Simulation summary

Q: What does MACE-MPA-0 (machine-learned potential) give for In₃N₅Sc₂ (space group #44)?
A: The heat of formation is -0.62 eV per atom.

Task: estimate the HSE06 result for CdMg₂O₃ (space group #139).
Answer: calculated minimum direct energy gap 4.078 eV

In experiments on As2CuO4 (trippkeite, P42/mbc), the density is 4.49 g/cm³ (single crystal).
Q: What does r2SCAN give for As₂CuO₄ (space group #130) (remark: not the ground state)?
A: The crystal density is 4.969 g/cm^3, the avg. NN distance r_NN is 1.830 Å, the lattice parameter a is 8.433 Å, the unit-cell edge length c is 5.214 Å and the avg. NN distance at the As site (4 neighbors) is 1.956 Å.

Task: estimate the r2SCAN result for AsIn₄PSb₂ (space group #82) (uniaxially strained by +2% along [001], zero transverse strain).
Answer: ΔE vs. the undeformed cell 2.855 meV/atom and uniaxial normal stress (compression negative) 1.468 GPa

Q: What does r2SCAN give for Ti₃V (space group #225)?
A: The crystal density is 4.758 g/cm^3, the avg. NN distance r_NN is 2.804 Å, the lattice parameter a is 6.476 Å and the avg. NN distance at the Ti site (8 neighbors) is 2.804 Å.

Task: estimate the SevenNet-0 (machine-learned potential) result for MgZn4SeS2Te2 (space group Cm).
Answer: average volume per atom 25.0 Å³ per atom

Task: estimate the PBEsol result for Cs₃KO₆Pb₄ (space group #146).
Answer: heat of formation -1.26 eV per atom

Task: estimate the HSE06 result for D03 Fe3Ga (space group Fm-3m) (at 4 GPa).
Answer: calculated band gap 0.00 eV